Calculated properties

PtPd2BaAs2 [#139]
functional: r²SCAN
mean interband ε2 from 800 to 2500 nm: 12

Zn2Pd8Se [#123]
functional: r²SCAN
absorption of a small sphere in water (400 to 700 nm): 18 μm²/μm³
absorption of a small sphere in water (700 to 1350 nm): 3.7 μm²/μm³

La3Ag4Sn2Ge2 [Immm]
functional: r²SCAN
resistivity times mean free path along worst axis: 66.1 ×10⁻¹⁶ Ω m²

Ga3HfY [#63]
functional: r²SCAN
states at the Fermi level: 0.37 per eV per atom

Ba2Sr3InAl5 [P-6m2]
functional: r²SCAN
reflectance (450 nm): 48 %
reflectance (550 nm): 52 %
reflectance (633 nm): 50 %
reflectance (650 nm): 49 %

Ni5AgGa4 [P4/mmm]
functional: r²SCAN
states at the Fermi level per eV per atom of its element (Ni 3d): 0.55
states at the Fermi level per eV per atom of its element (Ag 4d): 0.060
states at the Fermi level per eV per atom of its element (Ga 4s): 0.044
states at the Fermi level per eV per atom of its element (Ga 4p): 0.25

Rh2Y3B2N3 [#139]
functional: r²SCAN
nearest neighbours (B–N): 1.49 Å
nearest neighbours (Rh–B): 2.17 Å
nearest neighbours (Y–N): 2.30 Å

BiHgSrK [#216]
functional: r2SCAN+rVV10
calculated band gap: 1.04 eV

AgMnBaAs2 [#119]
functional: r²SCAN
reflectance (450 nm): 34 %
reflectance (550 nm): 34 %
reflectance (633 nm): 29 %
reflectance (650 nm): 28 %

Au3Ba6O [#36]
functional: r²SCAN
states at Fermi level with spin-orbit coupling: 0.73 per eV per atom

Cu2Pt3Pd [#70]
functional: r²SCAN
mean Bader charge (Pd): -0.04 e
mean Bader charge (Pt): -0.24 e
mean Bader charge (Cu): 0.38 e

MnSb4SeS6 [#12]
functional: r2SCAN+rVV10
calculated least direct gap: 0.75 eV
calculated band gap with spin-orbit coupling: 0.62 eV